Simulation summary

* Si dangling bond back-bonded to three O atoms near the interface of SiO2 on Si0.75Ge0.25(110) strained to Si, 4.3 Å into the amorphous SiO2 from interface 2, total charge 0, reaction: Si• + NH3 → Si-NH2 + H: r2SCAN+rVV10 (remark: one path at one site in one model; the bonds that change differ from those named; an end point may not be fully relaxed; the products have a lower arrangement; not checked against measurements) E_a,rev 0.26 eV
* non-crystalline InGaZnO4 with 6.9 surface OH per nm², reaction O-H* + SiH3(NiPr2) → O-SiH3* + HNiPr2 (first ligand exchange), 1.16 nm² cell: ωB97M-V//r2SCAN+rVV10 (remark: r2SCAN+rVV10 missed its lab check on barriers; a higher saddle may lie on the way; one patch of a glass that a learned potential made; the by-product is still bonded) reverse reaction barrier relative to the adsorbed product state 0.83 eV
* Si(001)-(2×1) with no spectator adsorbates around the reaction site, reaction AsH2* → AsH* + H* (decomposition of an adsorbed fragment; the group's H moves to a surface Si atom that is two bonds from its site, and its As atom bonds to a surface Si atom that is two bonds from its site) at the two atoms of one dimer (Si-AsH2 and Si-H), 2.36 nm² cell: r2SCAN+rVV10 (remark: this method missed its lab check on barriers; a bare dimer is flat rather than buckled in some state; a spin crossing wasn't calculated; its electronic state is in doubt) E_a,rev 1.37 eV
* hydroxylated (-111) surface of monoclinic HfO2, bearing 2.3 terminal and 2.3 bridging OH groups per square nanometre, reaction O-H* + HfCp(NMe2)3 → O-Hf(C5H5)(NMe2)2* + HNMe2 (first ligand exchange), 1.31 nm² cell: r2SCAN+rVV10 (remark: this method missed its lab check on barriers; a barrierless path may exist; a higher saddle may lie on the way; a lower path may exist; other bonds change too) reverse reaction barrier relative to the adsorbed product state 1.09 eV
* α-AlF3(01-12) + 1 AlF3, ligand transfer F* + BCl3 → Cl* + BFCl2, which hands Cl to the added Al atom (originally bonded to 5 F; already with 2 Cl in place of as many F), 1.92 nm² cell: HSE06-D3(BJ)//r2SCAN+rVV10 (remark: r2SCAN+rVV10 missed its lab check on barriers; a higher saddle may lie on the way; other bonds change too; the barrier may be largely the molecule's release from another site) activation energy of the reverse reaction, measured from the adsorbed products 0.41 eV
* missing oxygen atom near the interface of o-HfO2(100) on a-SiO2, 0.7 Å into the orthorhombic HfO2 from interface 1, total charge 0, reaction: among the atoms of the O vacancy + H2, a step that breaks O-Si and forms Hf-O and Hf-H: HISS (remark: one path at one site in one model; a more direct path may be much lower; a doubtful saddle; no saddle lies above both ends; not checked against measurements) E_a,rev 1.26 eV
* fluorinated anatase TiO2(001), with 4.7 terminal F per nm², etch step *TiF + *O + HF(g) + H2O(g) → *TiF-F + *O-H + H2O(g) (HF splitting its H-F bond over TiF and O, with H2O as the proton's relay), 1.28 nm² cell: rev-vdW-DF2//r2SCAN+rVV10 (remark: not checked against measurements; a barrierless path may exist; a higher saddle may lie on the way; the saddle covers only a later part of the step; the saddle covers only part of the step) activation energy of the reverse reaction, measured from the adsorbed products 0.35 eV
* surface-fluorinated wurtzite ZnO(10-10), θ(F) = 11.9 nm⁻², ligand transfer F* + HBr → Br* + HF, which hands Br to a top Zn atom (originally bonded to 4 F and 1 O), 1.34 nm² cell: ωB97M-V//r2SCAN+rVV10 (remark: r2SCAN+rVV10 missed its lab check on barriers; a higher saddle may lie on the way; the saddle covers only a later part of the step; the saddle covers only part of the step; the surface is metastable, as it has a lower form) activation energy of the reverse reaction, measured from the adsorbed products 0.65 eV
* α-cristobalite SiO2(101) with 4.9 ≡Si-OH per nm² (one OH per surface Si bearing it), etch step (*CH2)(*O)2SiF + H(g) → (*O)2SiF• + *CH3 (H• breaking the Si-C back bond, from the C side; CH2 in place of one of the site's O neighbours), 1.63 nm² cell: RPBE//r2SCAN+rVV10 (remark: r2SCAN+rVV10 missed its lab check on barriers; semilocal DFT tends to lower or remove radicals' barriers; the product probably lies well above its usual form) reverse reaction barrier 0.96 eV
* bare (-111) surface of monoclinic ZrO2, etch step PF3(g) → F (on 1 Zr) + PF2 (on 1 O and 2 Zr) (PF3 breaking its P-F bond), 1.33 nm² cell: r2SCAN+rVV10 (remark: not checked against measurements; the path starts from an adduct; the saddle covers only a later part of the step; the saddle covers only part of the step) E_a,rev 0.08 eV
* O-vacancy defect near the interface of an amorphous SiO2 film on amorphous InGaZnO4 (model #2), 5.4 Å into the amorphous SiO2 from interface 1, total charge 0, reaction: Si-Si + H2S → Si-SH + H-Si: RPBE (remark: one path at one site in one model; an end point may not be fully relaxed; more than one step, with one saddle converged; not checked against measurements) E_a,rev 1.77 eV
* otherwise clean Si(001)-2×1, with one P atom just under the site, reaction SiH2Cl* → SiH2* + Cl* (decomposition of an adsorbed fragment; the group's Cl moves to a surface Si atom that is three or more bonds from its site, and its Si atom bonds to a surface Si atom that is two bonds from its site) at the two atoms of one dimer (Si-SiH2Cl and Si-Cl), 2.36 nm² cell: r2SCAN+rVV10 (remark: this method missed its lab check on barriers; a state with two lone dangling bonds may have a lower, spin-polarized form; its electronic state is in doubt) E_a,rev 1.33 eV
* clean GaAs(111)B-(2×2) surface, reaction In(CH3)3(g) → In(CH3)2* + CH3* (dissociative adsorption) at two atoms of one trimer (bare As and bare As), 1.66 nm² cell: r2SCAN+rVV10 (remark: this method missed its lab check on barriers; other bonds change too) E_a,rev 0.62 eV
* clean TiN(100), reaction Hf(NMe2)3* → Hf(NMe2)2* + NMe2* (further dissociation; following Hf(NMe2)4 → Hf(NMe2)3* + NMe2*; the grafted Hf is bonded to one N of the surface), 1.16 nm² cell: r2SCAN+rVV10 (remark: not checked against measurements; its electronic state is in doubt; other bonds change too) E_a,rev 1.07 eV
* Pt(111) with 0.9×10¹⁴ O/cm² on its terrace, etch step *Pt + *O → PtO(g) (the Pt is an adatom, and takes O from the terrace), 1.07 nm² cell: RPBE//r2SCAN+rVV10 (remark: not checked against measurements; its electronic state is in doubt; the product is barely a minimum) activation energy of the reverse reaction, measured from the adsorbed products 0.06 eV
* a Si dangling bond (backed by two Si and one O) near the interface of Al-doped HfO2/SiO2 on Si(001), 0.5 Å into the Si from interface 1, the upper (001) face of Si against SiO2, total charge 0, reaction: Si• + H2 → Si-H + H: r2SCAN meta-GGA (remark: one path at one site in one model; the end is hardly a minimum; the same calculation in HSE06 missed its lab check) E_a,rev 0.00 eV, reaction energy 0.89 eV